Computed values

At the r²SCAN level, Cs$_2$Zn$_3$N$_2$S (#2) shows a volumetric mass density of 4.26 g cm⁻³ and an atomization energy per atom of 2.69 eV atom⁻¹.

At the r²SCAN level, CaCo2Ni3 (P6/mmm) shows an average volume per atom of 13.8 Å^3/atom.